r2SCAN+rVV10 run on individual Zn adatom at the Cu(111) B-step with triangular microfacets finished: shortest distance to an Cu atom at the bottom of the step = 2.42 Å, q_Bader at the step foot = 0.19 e, Hirshfeld spin moment, absolute value, at the step's foot = 0.00 μB